Computed values

Si, Pd_Si–H_i center, charge +1, Cs symmetry, local vibrational mode: the highest of 2, mainly a stretch of Pd-H | PBEsol at r2SCAN's lattice | harmonic wavenumber (64-site cell, one k-point): 1486 cm-1
BiRe2O6 (C2/c), structure optimized with r2SCAN, axes chosen so that a > c > b | PBEsol + Boltzmann transport with a constant mean free path (remark: the same calculation in r2SCAN missed its lab check; so anisotropic that a polycrystal's value can lie far from the mean) | apparent carrier density from the size of the mean Hall coefficient at 295 K: 0.957 ×10²² cm⁻³ | Hall mobility at 295 K per nm of mean free path: 2.20 cm²/(V s)
Cl⁻ production by DEA to gas-phase WSCl4 with WSCl3 as the neutral fragment | PBE0-D3(BJ)//ωB97X-D3(BJ) (remark: not checked against measurements) | thermochemical threshold energy at 0 K: -0.58 eV
gas-phase protolysis WOCl4 + (CH3)3CNH2 → WO((CH3)3CNH)Cl3 + HCl | ωB97X-D3(BJ) | W-N distance (new bond in the first product): 1.89 Å | W-N Mayer bond order (new bond in the first product): 1.36 | Hirshfeld charge on the W in the first product: 0.68 e | H-Cl distance (new bond in the second product): 1.28 Å | H-Cl Mayer bond order (new bond in the second product): 0.99
B19 WIr (Pmma) | LAK (remark: not checked against measurements) | Fermi surface area summed over both spins: 38.9 Å⁻² | mean Fermi velocity: 6.81 ×10⁵ m/s | density of states at the Fermi level: 0.582 states/(eV atom)
[Cu(NO2)(H2O)5]+ in water, octahedral, doublet, ligand bound by 1 N; ligand, in any protonation state: nitrite | ωB97M-V/SMD//B3LYP-D4 with 12 explicit outer waters | total intrinsic atomic orbital charge on the outer waters: 0.39 e
conversion of singlet octahedral [ZnI(H2O)5]⁺ to singlet trigonal bipyramidal [ZnI(H2O)4]⁺ in aqueous solution, water in the balanced reaction taken as liquid | r2SCAN-D4/SMD//B3LYP-D4 with no outer waters (remark: not checked against measurements) | standard Gibbs energy change at 25 °C: -0.2 kJ/mol
4H-SiC (P63mc), As on Si's site next to interstitial C, 4H polytype, charge 0, spin 1/2, on the hexagonal site of Si, about Cs symmetry, nucleus: Si with 5 C at 1.91 to 2.10 Å, 1.98 Å from the atom with the most spin | DD-PBE0 on HSE06 geometries (remark: the isotropic part lacks core polarization) | isotropic ²⁹Si hyperfine coupling a: 12.3 MHz | axial ²⁹Si hyperfine coupling b (A∥ = a + 2b): 0.40 MHz